Computed values

We ran r²SCAN+rVV10 on rescaled rev-vdW-DF2 geometries on an adsorbed atomic O layer on the Ru(10-10) face (14.4 × 10¹⁴ O atoms/cm²) (remark: the same calculation in rev-vdW-DF2 missed its lab check on pure metals; metastable, as a structure with a displaced host atom lies lower) and found that its mean adsorption energy per O atom (O taken from gaseous H2O minus H2, negative if exothermic) is 0.28 eV.